BaMg5P4 (#164), +2.25% strain applied along the [1-100] axis | MACE-MPA-0 (machine-learned potential) | energy relative to the unstrained cell: 1.478 meV/atom | uniaxial stress, positive in tension: 0.999 GPa
Au3Cu (#221), (110) in-plane biaxial strain of +2%, no out-of-plane cell relaxation | mBEEF | energy relative to the unstrained cell: 9.765 meV/atom | mean in-plane stress, positive in tension: 6.430 GPa